DFT-r2SCAN predicts that Ba$_2$Pt$_6$GeAs (R$\bar{3}$m) has an average Bader charge of Ba of 1.38 e, an average Bader charge of Pt of -0.58 e, an average Bader charge of Ge of 0.61 e and an average Bader charge of As of 0.12 e. r2SCAN+rVV10 predicts that Cs$_3$HgBr$_6$ (cesium mercury bromide) (Cmc2$_1$) has an average Bader charge of Cs of 0.85 e, an average Bader charge of Hg of 0.64 e and an average Bader charge of Br of -0.53 e. r2SCAN+rVV10 gives C22H20N2O18U2 (P-1) an average Bader charge of N of -1.35 e, an average Bader charge of H of 0.21 e, an average Bader charge of U of 3.08 e, an average Bader charge of C of 0.61 e and an average Bader charge of O of -1.18 e. r2SCAN+rVV10 predicts that Bi$_2$Ge$_3$Te$_6$ (R3m) has an average Bader charge of Bi of 0.70 e, an average Bader charge of Ge of 0.36 e and an average Bader charge of Te of -0.41 e. r2SCAN+rVV10 gives C$_{10}$H$_{10}$BaO$_8$S$_2$ (C2/c) an average Bader charge of Ba of 1.75 e, an average Bader charge of H of 0.30 e, an average Bader charge of C of -0.05 e, an average Bader charge of O of -1.38 e and an average Bader charge of S of 3.39 e. DFT-r2SCAN predicts that Ca$_5$(BO$_3$)$_3$F (Cm) has an average Bader charge of Ca of 1.63 e, an average Bader charge of B of 2.40 e, an average Bader charge of O of -1.61 e and an average Bader charge of F of -0.87 e. r2SCAN+rVV10 gives Cr$_2$TiO$_8$ (chromium titanium oxide) (C2/c) an average Bader charge of Cr of 2.19 e, an average Bader charge of Ti of 2.31 e and an average Bader charge of O of -0.84 e. r2SCAN+rVV10 gives Tl4SnS4 (P21/c) an average Bader charge of Tl of 0.58 e, an average Bader charge of Sn of 1.56 e and an average Bader charge of S of -0.97 e. DFT-r2SCAN predicts that intermetallic TiWNi$_{14}$ (P4/mmm) has an average Bader charge of Ti of 1.47 e, an average Bader charge of W of 0.82 e and an average Bader charge of Ni of -0.16 e. r2SCAN+rVV10 gives RuI$_2$Br (Amm2) an average Bader charge of Ru of 0.58 e, an average Bader charge of I of -0.13 e and an average Bader charge of Br of -0.31 e. r2SCAN+U+rVV10 predicts that CuCdCl$_4$·4H$_2$O (P$\bar{1}$) has an average Bader charge of Cu of 1.18 e, an average Bader charge of Cd of 1.23 e, an average Bader charge of O of -1.23 e, an average Bader charge of H of 0.64 e and an average Bader charge of Cl of -0.64 e. r2SCAN+rVV10 gives CoGeTe3 (R-3) an average Bader charge of Co of 0.21 e, an average Bader charge of Ge of 0.20 e and an average Bader charge of Te of -0.13 e. DFT-r2SCAN gives intermetallic MgTiRhPt (F$\bar{4}$3m) an average Bader charge of Mg of 1.61 e, an average Bader charge of Ti of 1.57 e, an average Bader charge of Rh of -1.26 e and an average Bader charge of Pt of -1.92 e. DFT-r2SCAN gives CsSeO$_2$Cl (P2$_1$/m) an average Bader charge of Cs of 0.91 e, an average Bader charge of Se of 1.85 e, an average Bader charge of Cl of -0.59 e and an average Bader charge of O of -1.09 e. r2SCAN+rVV10 predicts that C$_{14}$H$_8$Cd$_3$N$_{10}$S$_6$ (P$\bar{1}$) has an average Bader charge of Cd of 1.25 e, an average Bader charge of C of 0.58 e, an average Bader charge of N of -1.37 e, an average Bader charge of H of 0.12 e and an average Bader charge of S of 0.16 e. DFT-r2SCAN predicts that Sc$_2$Nb$_4$Zn$_3$C$_3$ (scandium niobium zinc carbide) (C2/c) has an average Bader charge of Sc of 1.62 e, an average Bader charge of Nb of 1.20 e, an average Bader charge of Zn of -0.75 e and an average Bader charge of C of -1.93 e. DFT-r2SCAN predicts that intermetallic Y$_3$RuCu$_2$ (P4/mmm) has an average Bader charge of Y of 1.51 e, an average Bader charge of Ru of -1.80 e and an average Bader charge of Cu of -1.37 e. DFT-r2SCAN predicts that intermetallic LaIrAl (Pbcm) has an average Bader charge of La of 1.38 e, an average Bader charge of Ir of -2.89 e and an average Bader charge of Al of 1.50 e. DFT-r2SCAN predicts that Mg$_3$Ni$_4$P$_4$ (magnesium nickel phosphide) (Immm) has an average Bader charge of Mg of 1.67 e, an average Bader charge of Ni of -0.11 e and an average Bader charge of P of -1.15 e. DFT-r2SCAN gives YNb2Si2 (I4/mmm) an average Bader charge of Y of 1.70 e, an average Bader charge of Nb of 0.53 e and an average Bader charge of Si of -1.38 e. r2SCAN+U+rVV10 predicts that CsMnSeBr$_6$ (P1) has an average Bader charge of Cs of 0.86 e, an average Bader charge of Mn of 1.30 e, an average Bader charge of Se of 0.65 e and an average Bader charge of Br of -0.47 e. r2SCAN+rVV10 gives BaLa$_2$S$_4$ (barium lanthanum sulfide) (Pnma) an average Bader charge of Ba of 1.48 e, an average Bader charge of La of 1.92 e and an average Bader charge of S of -1.33 e. DFT-r2SCAN predicts that CuZnGaSe$_3$ (copper zinc gallium selenide) (Cm) has an average Bader charge of Cu of 0.42 e, an average Bader charge of Zn of 0.82 e, an average Bader charge of Ga of 1.07 e and an average Bader charge of Se of -0.77 e. r2SCAN+rVV10 predicts that NaTlHgCl$_4$ (sodium thallium mercury chloride) (P2$_1$/m) has an average Bader charge of Na of 0.89 e, an average Bader charge of Tl of 0.78 e, an average Bader charge of Hg of 0.84 e and an average Bader charge of Cl of -0.63 e. DFT-r2SCAN gives SrPd8Zn4 (I4/mmm) an average Bader charge of Sr of 1.38 e, an average Bader charge of Pd of -0.36 e and an average Bader charge of Zn of 0.37 e. DFT-r2SCAN gives intermetallic V$_6$Mn$_7$ (R$\bar{3}$m) an average Bader charge of V of 0.62 e and an average Bader charge of Mn of -0.53 e. r2SCAN+rVV10 gives KTl$_2$Cl$_4$ (potassium thallium chloride) (C2/m) an average Bader charge of K of 0.86 e, an average Bader charge of Tl of 0.90 e and an average Bader charge of Cl of -0.67 e. r2SCAN+U+rVV10 gives Bi$_3$Mn$_4$O$_{12}$(NO$_3$) (P312) an average Bader charge of Bi of 2.04 e, an average Bader charge of Mn of 2.02 e, an average Bader charge of N of 0.85 e and an average Bader charge of O of -1.00 e. DFT-r2SCAN gives Au3ZnGa2 (Pmmn) an average Bader charge of Au of -0.62 e, an average Bader charge of Zn of 0.55 e and an average Bader charge of Ga of 0.65 e. DFT-r2SCAN gives Rb2AgEuF6 (P-1) an average Bader charge of Rb of 0.91 e, an average Bader charge of Ag of 0.83 e, an average Bader charge of Eu of 2.20 e and an average Bader charge of F of -0.81 e. r2SCAN+rVV10 predicts that RbRe2O4F7 (P2/c) has an average Bader charge of Rb of 0.94 e, an average Bader charge of Re of 3.22 e, an average Bader charge of O of -0.72 e and an average Bader charge of F of -0.64 e. DFT-r2SCAN predicts that intermetallic Ba$_8$Ca$_2$Mg (C2/m) has an average Bader charge of Ba of 0.41 e, an average Bader charge of Ca of -0.86 e and an average Bader charge of Mg of -1.53 e.